{"compound": "ordered Hf₀.₂₅Ti₀.₇₅(0001) surface", "space_group": "P6₃/mmc, no. 194", "method": "the study of adsorption in BEEF-vdW (on RPBE's structures)", "standard deviation of the hydrogen adsorption energy over the BEEF-vdW ensemble [eV]": 0.06}
{"compound": "Au2ZrGa", "space_group": "Fm-3m", "system": "(110) surface, slab: large", "method": "the study of adsorption in BEEF-vdW (on RPBE's structures)", "standard deviation of the hydrogen adsorption energy over the BEEF-vdW ensemble [eV]": 0.25}
{"compound": "Ni₅MgAs₂(100) surface", "space_group": "P2₁/m, no. 11", "system": "slab: large", "method": "the study of adsorption in BEEF-vdW (on RPBE's structures)", "standard deviation of the hydrogen adsorption energy over the BEEF-vdW ensemble [eV]": 0.11, "standard deviation of the sulfur adsorption energy over the BEEF-vdW ensemble [eV]": 0.19, "BEEF-vdW error estimate for the adsorption energy of hydrogen relative to that of sulfur [eV]": 0.21}
{"compound": "InPtPd₆(112) surface", "space_group": "C2/m, no. 12", "method": "the study of adsorption in BEEF-vdW (on RPBE's structures)", "standard deviation of the hydrogen adsorption energy over the BEEF-vdW ensemble [eV]": 0.08, "standard deviation of the oxygen adsorption energy over the BEEF-vdW ensemble [eV]": 0.21, "BEEF-vdW error estimate for the adsorption energy of hydrogen relative to that of oxygen [eV]": 0.19}
{"compound": "SnAu₂Th₂(201) surface", "space_group": "P4/mbm, no. 127", "method": "the study of adsorption in BEEF-vdW (on RPBE's structures)", "standard deviation of the hydrogen adsorption energy over the BEEF-vdW ensemble [eV]": 0.13, "σ(E_ads) of CO from the BEEF-vdW ensemble [eV]": 0.28, "standard deviation of E_ads(H) − E_ads(CO) over the BEEF-vdW ensemble [eV]": 0.18}
{"compound": "Ni₇Fe₅(312) surface", "space_group": "C2/m, no. 12", "method": "the study of adsorption in BEEF-vdW (on RPBE's structures)", "standard deviation of the hydrogen adsorption energy over the BEEF-vdW ensemble [eV]": 0.06, "standard deviation of the sulfur adsorption energy over the BEEF-vdW ensemble [eV]": 0.15, "BEEF-vdW error estimate for the adsorption energy of hydrogen relative to that of sulfur [eV]": 0.13}
{"compound": "TiZrC(100) surface", "space_group": "C2/m, no. 12", "method": "the study of adsorption in BEEF-vdW (on RPBE's structures)", "standard deviation of the hydrogen adsorption energy over the BEEF-vdW ensemble [eV]": 0.10}
{"compound": "TiAsTe", "space_group": "Immm", "system": "(011) surface", "method": "the study of adsorption in BEEF-vdW (on RPBE's structures)", "standard deviation of the hydrogen adsorption energy over the BEEF-vdW ensemble [eV]": 0.18, "standard deviation of the sulfur adsorption energy over the BEEF-vdW ensemble [eV]": 0.16, "BEEF-vdW error estimate for the adsorption energy of hydrogen relative to that of sulfur [eV]": 0.32}
{"compound": "Mg2Pd5Cu", "space_group": "Pbam", "system": "(201) surface, slab: large", "method": "the study of adsorption in BEEF-vdW (on RPBE's structures)", "standard deviation of the hydrogen adsorption energy over the BEEF-vdW ensemble [eV]": 0.13, "standard deviation of the sulfur adsorption energy over the BEEF-vdW ensemble [eV]": 0.28, "BEEF-vdW error estimate for the adsorption energy of hydrogen relative to that of sulfur [eV]": 0.18}
{"compound": "RuTaB(311) surface", "space_group": "Pmma, no. 51", "method": "the study of adsorption in BEEF-vdW (on RPBE's structures)", "standard deviation of the hydrogen adsorption energy over the BEEF-vdW ensemble [eV]": 0.07}
{"compound": "Pt₂Te₃(0001) surface", "space_group": "R3̄m, no. 166", "method": "the study of adsorption in BEEF-vdW (on RPBE's structures)", "standard deviation of the hydrogen adsorption energy over the BEEF-vdW ensemble [eV]": 0.11, "standard deviation of the sulfur adsorption energy over the BEEF-vdW ensemble [eV]": 0.07, "BEEF-vdW error estimate for the adsorption energy of hydrogen relative to that of sulfur [eV]": 0.10}
{"compound": "CoNb₄Si(211) surface", "space_group": "P4/mcc, no. 124", "method": "the study of adsorption in BEEF-vdW (on RPBE's structures)", "standard deviation of the hydrogen adsorption energy over the BEEF-vdW ensemble [eV]": 0.06}
{"compound": "Ni₆SiAs(112) surface", "space_group": "P4/mmm, no. 123", "system": "slab: large", "method": "the study of adsorption in BEEF-vdW (on RPBE's structures)", "standard deviation of the hydrogen adsorption energy over the BEEF-vdW ensemble [eV]": 0.09}
{"compound": "ScBC(0001) surface", "space_group": "P6₃/mmc, no. 194", "method": "the study of adsorption in BEEF-vdW (on RPBE's structures)", "standard deviation of the hydrogen adsorption energy over the BEEF-vdW ensemble [eV]": 0.10, "σ(E_ads) of CO from the BEEF-vdW ensemble [eV]": 0.43, "standard deviation of E_ads(H) − E_ads(CO) over the BEEF-vdW ensemble [eV]": 0.36}
{"compound": "Cu₂GeTe₃ (copper germanium telluride)", "space_group": "Imm2, no. 44", "system": "(010) surface, slab: large", "method": "the study of adsorption in BEEF-vdW (on RPBE's structures)", "standard deviation of the hydrogen adsorption energy over the BEEF-vdW ensemble [eV]": 0.20}
{"compound": "RuIr2", "space_group": "P-3m1", "system": "(0001) surface", "method": "the study of adsorption in BEEF-vdW (on RPBE's structures)", "standard deviation of the hydrogen adsorption energy over the BEEF-vdW ensemble [eV]": 0.08, "standard deviation of the sulfur adsorption energy over the BEEF-vdW ensemble [eV]": 0.24, "BEEF-vdW error estimate for the adsorption energy of hydrogen relative to that of sulfur [eV]": 0.23}
{"compound": "B20 nickel monosilicide(100) surface", "system": "slab: large", "method": "the study of adsorption in BEEF-vdW (on RPBE's structures)", "standard deviation of the hydrogen adsorption energy over the BEEF-vdW ensemble [eV]": 0.05}
{"compound": "InTi₂N MAX phase(101̄0) surface", "method": "the study of adsorption in BEEF-vdW (on RPBE's structures)", "standard deviation of the hydrogen adsorption energy over the BEEF-vdW ensemble [eV]": 0.11}
{"compound": "Al₃La₂Si(111) surface", "space_group": "Pmm2, no. 25", "method": "the study of adsorption in BEEF-vdW (on RPBE's structures)", "standard deviation of the hydrogen adsorption energy over the BEEF-vdW ensemble [eV]": 0.12, "standard deviation of the sulfur adsorption energy over the BEEF-vdW ensemble [eV]": 0.23, "BEEF-vdW error estimate for the adsorption energy of hydrogen relative to that of sulfur [eV]": 0.16}
{"compound": "Ti2SiC", "space_group": "P63/mmc", "system": "(10-10) surface, slab: large", "method": "the study of adsorption in BEEF-vdW (on RPBE's structures)", "standard deviation of the hydrogen adsorption energy over the BEEF-vdW ensemble [eV]": 0.07}
{"compound": "La2Mn2Si2C", "space_group": "C2/m", "system": "(001) surface", "method": "the study of adsorption in BEEF-vdW (on RPBE's structures)", "standard deviation of the hydrogen adsorption energy over the BEEF-vdW ensemble [eV]": 0.11, "standard deviation of the nitrogen adsorption energy over the BEEF-vdW ensemble [eV]": 0.55, "BEEF-vdW error estimate for the adsorption energy of hydrogen relative to that of nitrogen [eV]": 0.48}
{"compound": "CaNi4O8", "space_group": "R-3m", "system": "(0001) surface", "method": "the study of adsorption in BEEF-vdW (on RPBE's structures)", "standard deviation of the hydrogen adsorption energy over the BEEF-vdW ensemble [eV]": 0.22}
{"compound": "In₂CuSc(001) surface", "space_group": "I4/mmm, no. 139", "method": "the study of adsorption in BEEF-vdW (on RPBE's structures)", "standard deviation of the hydrogen adsorption energy over the BEEF-vdW ensemble [eV]": 0.07, "standard deviation of the sulfur adsorption energy over the BEEF-vdW ensemble [eV]": 0.19, "BEEF-vdW error estimate for the adsorption energy of hydrogen relative to that of sulfur [eV]": 0.17}
{"compound": "ZrHf₃O(001) surface", "space_group": "Cm, no. 8", "method": "the study of adsorption in BEEF-vdW (on RPBE's structures)", "standard deviation of the hydrogen adsorption energy over the BEEF-vdW ensemble [eV]": 0.08}
{"compound": "RhMgPr(210) surface", "space_group": "Pnma, no. 62", "method": "the study of adsorption in BEEF-vdW (on RPBE's structures)", "standard deviation of the hydrogen adsorption energy over the BEEF-vdW ensemble [eV]": 0.06, "σ(E_ads) of CO from the BEEF-vdW ensemble [eV]": 0.21, "standard deviation of E_ads(H) − E_ads(CO) over the BEEF-vdW ensemble [eV]": 0.19}
{"compound": "Ga₈Ni₄Ca(100) surface", "space_group": "I4/mmm, no. 139", "method": "the study of adsorption in BEEF-vdW (on RPBE's structures)", "standard deviation of the hydrogen adsorption energy over the BEEF-vdW ensemble [eV]": 0.22, "σ(E_ads) of CO from the BEEF-vdW ensemble [eV]": 0.19, "standard deviation of E_ads(H) − E_ads(CO) over the BEEF-vdW ensemble [eV]": 0.34}
{"compound": "Ni₂CsAs₂(001) surface", "space_group": "C2/m, no. 12", "method": "the study of adsorption in BEEF-vdW (on RPBE's structures)", "standard deviation of the hydrogen adsorption energy over the BEEF-vdW ensemble [eV]": 0.09, "standard deviation of the sulfur adsorption energy over the BEEF-vdW ensemble [eV]": 0.16, "BEEF-vdW error estimate for the adsorption energy of hydrogen relative to that of sulfur [eV]": 0.20}
{"compound": "AlB2-type ZrB2", "space_group": "P6/mmm", "system": "(10-11) surface", "method": "the study of adsorption in BEEF-vdW (on RPBE's structures)", "standard deviation of the hydrogen adsorption energy over the BEEF-vdW ensemble [eV]": 0.08, "σ(E_ads) of OH from the BEEF-vdW ensemble [eV]": 0.21, "standard deviation of E_ads(H) − E_ads(OH) over the BEEF-vdW ensemble [eV]": 0.16}
{"compound": "Ti₂HfGe(010) surface", "space_group": "Cmcm, no. 63", "method": "the study of adsorption in BEEF-vdW (on RPBE's structures)", "standard deviation of the hydrogen adsorption energy over the BEEF-vdW ensemble [eV]": 0.15}